Task: estimate the harmonic transition-state theory on optB88-vdW//rev-vdW-DF2 result for the Langmuir–Hinshelwood step Al(CH$_{3}$)$_{2}$* + WOF$_{4}$* → Al(CH$_{3}$)$_{2}$F* + WOF$_{3}$* on W(110) (remark: the same calculation in rev-vdW-DF2 missed its lab check on barriers; only an estimate, as no saddle converged).
Answer: log10 of the site-normalized forward rate constant in s⁻¹ at unit coverages, 200 °C 13.0, log10 of the site-normalized forward rate constant in s⁻¹ at unit coverages, 300 °C 13.1 and log10 of the site-normalized forward rate constant in s⁻¹ at unit coverages, 400 °C 13.1